Compound & Case & Theory & Remark & Shortest C-W bond length between adsorbate and surface [Å] \\
\hline
CoCp(CO)2 adsorbed on W(110), with half a layer of O in threefold hollows (2×1) & molecular adsorption, coverage 0.88 nm⁻² & rev-vdW-DF2 & at best metastable, as a reacted form is lower in r2SCAN+rVV10 & 2.21 \\